[B2GP-PLYP-D3(BJ)//ωB97X-D3(BJ)] gas-phase ion-pair formation e⁻ + Ga(CH2tBu)Cl2 → GaCl2⁻ + CH2tBu⁺ (rearranged) + e⁻ (remark: not checked against measurements): thermochemical threshold energy at 0 K = 6.59 eV
[CCSD(T)//ωB97X-D3(BJ)] the gas-phase dissociative ionization e⁻ + AlMe2 → AlMe + CH3⁺ + 2 e⁻ (remark: not checked against measurements): thermochemical threshold energy at 0 K = 11.62 eV